Simulation summary

At the B3LYP-D4/C-PCM level, the fourth transition state in the aqueous cleavage of the Si-Ge bond of SiH₂(GeH₃)-GeH₃ (a cluster model of SiGe) by HF₂⁻ (4 further explicit waters, etchant at 1 mol/L, associative path; at this point: H transfer) shows a r(Si–Ge_leaving) of 4.668 Å and a magnitude of the imaginary wavenumber of 779 1/cm. According to B3LYP-D4/C-PCM, the first transition state in the aqueous oxidation of the Si-Ge bond of Si(OH)₂F-GeH₃ (a cluster model of SiGe) by H₂O₂ (3 further explicit waters, etchant at 1 mol/L, multistep oxidation; at this point: Si-O forms and H transfer) has a r(Si–Ge_leaving) of 2.396 Å, a magnitude of the imaginary wavenumber of 462 1/cm, a r(Si–O, forming) of 1.990 Å and an angle between the incoming and leaving groups at the reaction center of 86 deg. At the B3LYP-D4/C-PCM level, the first saddle point for oxidation of the Si-Ge bond of Si(GeH₃)(OH)₂-GeH₃, a cluster model of SiGe, by the HO₂⁻ anion in water (4 further explicit waters, etchant at 1 mol/L, multistep oxidation; at this point: Si-O forms) shows a r(Si–Ge_leaving) of 2.388 Å, a magnitude of the imaginary wavenumber of 93 1/cm, a r(Si–O, forming) of 2.406 Å and an angle between the incoming and leaving groups at the reaction center of 77 deg.